DFT results

the reaction MoCp(CO)2(NO)* → Mo(cyclo[CCHCHCHCH])(CO)2(NO)* + H* on Mo(111) / RPBE//rev-vdW-DF2 (remark: an adsorbate's ring lies on the surface, and has nearly left its metal; the barrier may be too low, as DFT didn't follow the whole path; it probably has a faster way to split) / intrinsic activation energy of the surface step, from the adsorbed reactant: 0.99 eV
gas-phase ion-pair formation e⁻ + Y(NHMe)3 → Y(NHMe)2⁺ + NHMe⁻ + e⁻ / PBE0-D3(BJ)//ωB97X-D3(BJ) (remark: not checked against measurements) / thermodynamic threshold (T = 0 K): 8.63 eV
substitutional Si on the W site in amorphous W64B20N16, mean value over the sites sampled / RPBE on r2SCAN geometries (remark: not checked against measurements; a learned potential made the glass) / substitutional energy with respect to bulk silicon and bulk tungsten: 0.40 eV
Ru(0001) with one hcp-bound O atom per four top-layer Ru atoms (2×2 periodicity), C atom (bonded to 3 H and C; one of 2 alike) of intact adsorbed SiH3(NEt2), coverage 0.99 × 10¹⁴ cm⁻² / r2SCAN ΔSCF on r2SCAN+rVV10 geometries (remark: not checked against measurements; at best metastable, as a reacted form is lower) / initial-state part of the C 1s shift (relative to C bonded to 3 H and C in gaseous SiH3(NEt2), after adding the adsorbate-free surface's work function): 0.65 eV
α-Al2O3 (R-3c), interstitial Ag, in its lowest form at each charge / DFT-r2SCAN (remark: the same atoms are lower as another defect; not checked against measurements) / double donor level (2+/+) above Ev: 1.28 eV / pressure coefficient of the energy separation from the VBM up to the (+2/+1) level: -4 meV/GPa / pressure derivative of the (+2/+1) level depth below the conduction-band minimum: 54 meV/GPa
arsenic vacancy (V_As) in the vicinity of the Al2O3/In0.5Ga0.5As(110) interface, 3.1 Å into the In0.5Ga0.5As from interface 1, the upper (110) face of In0.5Ga0.5As against Al2O3, site bonded to 2 Ga + 2 In / DFT-HSE06 (remark: one site in one model; one charge is only metastable; not converged with the cell's size; this method missed its lab check) / (+3/+1) charge transition level above the VBM of In0.5Ga0.5As: -0.16 eV / EC − Et (+3/+1, In0.5Ga0.5As): 0.68 eV / +3/+1 trap level above the valence band edge of amorphous Al2O3: 3.92 eV / E_CBM(a-Al2O3) − ε(+3/+1): 1.52 eV / (+2/+1) charge transition level above the VBM of In0.5Ga0.5As: -0.32 eV / EC − Et (+2/+1, In0.5Ga0.5As): 0.84 eV
diffusion of the Ge interstitial or interstitialcy along the Σ5 (001) twist grain boundary in diamond-cubic Si, in the 0 charge state / DD-PBE0 (remark: not checked against measurements) / E_seg vs. the same defect in bulk Si (negative = bound): -1.60 eV
an O vacancy with added 2 H near the interface of monoclinic HfO2(001) on amorphous SiO2, 2.0 Å into the amorphous SiO2 from interface 1 / DFT-r2SCAN (remark: one site in one model; this method missed its lab check) / O–H separation at charge state +2: 0.975 Å / harmonic-approximation O-H stretch wavenumber ν̃ at q = +2: 3597 cm-1 / anharmonically corrected O-H stretching frequency, q = +2: 3401 cm-1 / harmonic O–D stretching frequency, charge state +2: 2619 cm-1 / anharmonically corrected O-D stretch wavenumber for charge state +2: 2514 cm-1